DFT results

According to r2SCAN meta-GGA, Mo2TaTi2 [R-3m] has an average Bader volume of Ti of 10.9 Å3, an average Bader volume of Ta of 18.6 Å3 and an average Bader volume of Mo of 20.8 Å3. According to r2SCAN+U, CrSrCsO4 [P2_1/m] has an average spin moment per Cr atom including induced moments of 1 μB. At the r2SCAN meta-GGA level, Al2Ag4Ca3 [C2/m] shows a heat of formation of -0.29 eV per atom. At the r2SCAN meta-GGA level, Ti4PN3 [P6_3/mmc] shows an avg. Bader charge (Ti) of 1.72 e, an avg. Bader charge (P) of -1.35 e and an avg. Bader charge (N) of -1.84 e. At the r2SCAN+rVV10 level, MnZr6Cl15 [Im-3m] shows a Mn magnetic moment of -0.23 μB. According to r2SCAN+rVV10, C14H8Cl5O3PS [P-1] has an electron effective mass m* of 4.00 m₀. According to r2SCAN meta-GGA, Sc6AsN2S3 [C2/m] has a bulk modulus K of 117 GPa. According to r2SCAN meta-GGA, Sn2ZnCdLi4 [P-4m2] has a heat of formation of -0.36 eV per atom. At the r2SCAN meta-GGA level, Np5CeP6 [C2/m] shows a NN Np–P separation of 2.87 angstrom and a NN Ce–P separation of 2.93 angstrom. At the r2SCAN meta-GGA level, Ag2La3Ca [Pmc2_1] shows a ρ × λ (worst axis) of 42.2 ×10⁻¹⁶ Ω m². According to r2SCAN+U shifted to the HSE06 gap, NiPbTeO6 [P-31c] has a real part of the refractive index at 589 nm with the electric field perpendicular to c of 2.21 and a refractive index along the c axis at 589 nm of 2.12. According to r2SCAN meta-GGA, ZnRh2Y [P4/mmm] has an elastic stiffness C11 of 193 GPa, an elastic stiffness C12 of 109 GPa, an elastic stiffness C13 of 121 GPa, an elastic stiffness C33 of 191 GPa, an elastic stiffness C44 of 65.2 GPa and an elastic stiffness C66 of 88.8 GPa.